DFT results

compound & space group & functional & spectral width of the indefinite-permittivity range [eV] & mean interband ε″ (800–2500 nm) \\
\hline
Sc-Hf-Ir-Ga compound ScHfIrGa & P4mm, No. 99 & r²SCAN & 0.00 & 30 \\
La2PdAg2 & Amm2 & r²SCAN & 0.00 & 35 \\
TiNiSi-type AlPdTb & - & r²SCAN & 0.00 & 37 \\
Ni-Cu-Zn compound NiCu$_5$Zn$_2$ & P4/mmm, No. 123 & r²SCAN & 0.00 & 21 \\
Sr-Mg-Cu-Zn compound SrMgCu$_2$Zn$_2$ & P$\bar{3}$m1, No. 164 & r²SCAN & 0.47 & 18 \\
calcium rhodium indium germanide Ca$_2$Rh$_5$InGe$_2$ & P4/mbm, No. 127 & r²SCAN & 0.00 & 28 \\
Sr2AuSi & P21/m & r²SCAN & 0.00 & 15 \\
Ni-Zn-Al compound Ni$_6$ZnAl & P$\bar{6}$m2, No. 187 & r²SCAN & 0.00 & 52 \\